Formula & Symmetry & System & Theory & Remark & Result \\
\hline
trigonal NbMo$_2$ & P$\bar{3}$m1, no. 164 & (0001) surface, 11.2 Å slab & PBE & - & nearest-neighbor distance averaged over all atoms 2.650 Å; slab thickness between the outermost nuclei 9.683 Å; minimum nearest-neighbour distance 2.483 Å \\
hexagonal sodium antimonide & - & (0001) surface, 19.1 Å slab & r²SCAN & - & nearest-neighbor distance averaged over all atoms 3.099 Å; slab thickness between the outermost nuclei 17.13 Å; minimum nearest-neighbour distance 3.072 Å \\
reidite (zirconium orthosilicate) & I4$_1$/a, no. 88 & (001) surface, 5.2 Å slab & PBEsol & - & nearest-neighbor distance averaged over all atoms 1.738 Å; slab thickness between the outermost nuclei 4.278 Å; minimum nearest-neighbour distance 1.669 Å \\
Co & - & (110) film, about 9 Å thick, with Fe for the outermost Co & PBEsol & - & nearest-neighbor distance averaged over all atoms 2.406 Å; geometric thickness (center to center of the outermost atoms) 7.246 Å; nearest-neighbour distance from a substitution site to the rest of the slab 2.391 Å \\
tetragonal ordered Hf$_{0.5}$Zr$_{0.5}$Al$_3$ & I4mm, no. 107 & (100) surface, 6.0 Å slab & PBEsol & - & nearest-neighbor distance averaged over all atoms 2.815 Å; slab thickness between the outermost nuclei 4.192 Å; minimum nearest-neighbour distance 2.778 Å \\
orthorhombic VPtNi & Imm2, no. 44 & (010) surface, 11.0 Å slab & PBE & - & nearest-neighbor distance averaged over all atoms 2.539 Å; slab thickness between the outermost nuclei 9.176 Å; minimum nearest-neighbour distance 2.477 Å \\
S-phase MgCuAl$_2$ & - & (001) surface, 7.1 Å slab & PBEsol & - & nearest-neighbor distance averaged over all atoms 2.504 Å; slab thickness between the outermost nuclei 6.094 Å; minimum nearest-neighbour distance 2.441 Å \\
CdHgSSe & P3m1 & (11-20) surface, 4.2 Å film & LDA & - & nearest-neighbor distance averaged over all atoms 2.453 Å; slab thickness between the outermost nuclei 2.716 Å; minimum nearest-neighbour distance 2.417 Å \\
trigonal B$_2$CTe & P3m1, no. 156 & 2D slab, 3-layer stack & rev-vdW-DF2 & doubtful: differences from other cells or methods may come from unequal k-meshes, smearings or other settings & nearest-neighbor distance averaged over all atoms 1.805 Å; geometric thickness (center to center of the outermost atoms) 15.62 Å; average interlayer spacing 6.247 Å \\
TiSi (titanium monosilicide) & - & (010)-oriented film, thickness ≈ 7 Å, C substituted for the outermost Si & PBE & - & nearest-neighbor distance averaged over all atoms 2.023 Å; geometric thickness (center to center of the outermost atoms) 4.964 Å; nearest-neighbour distance from a substitution site to the rest of the slab 1.918 Å \\
HfTaC2 & R-3m & (10-10) surface, 5.6 Å film & PBE & - & nearest-neighbor distance averaged over all atoms 2.078 Å; slab thickness between the outermost nuclei 4.442 Å; minimum nearest-neighbour distance 1.985 Å \\
wurtzite zinc(II) oxide & P6$_3$mc, no. 186 & (10$\bar{1}$0) surface, 5.6 Å slab & PBEsol & - & nearest-neighbor distance averaged over all atoms 1.871 Å; slab thickness between the outermost nuclei 3.808 Å; minimum nearest-neighbour distance 1.849 Å \\
TaW & Cmmm & (100) surface, 9.6 Å film & PBEsol & - & nearest-neighbor distance averaged over all atoms 2.693 Å; slab thickness between the outermost nuclei 7.896 Å; minimum nearest-neighbour distance 2.630 Å \\
B2 MgAu & - & (110) surface, 11.5 Å slab & PBEsol & - & nearest-neighbor distance averaged over all atoms 2.793 Å; slab thickness between the outermost nuclei 9.363 Å; minimum nearest-neighbour distance 2.749 Å \\
orthorhombic SrSnS$_3$ & Pnma, no. 62 & (010) surface, 5.8 Å slab & PBEsol & - & nearest-neighbor distance averaged over all atoms 2.523 Å; slab thickness between the outermost nuclei 6.545 Å; minimum nearest-neighbour distance 2.341 Å \\
rhombohedral ordered ZrNCl$_{0.5}$Br$_{0.5}$ & R3m, no. 160 & 2D slab, 2-layer stack & PBE+D3(BJ) & - & nearest-neighbor distance averaged over all atoms 2.364 Å; geometric thickness (center to center of the outermost atoms) 15.87 Å; average interlayer spacing 9.472 Å \\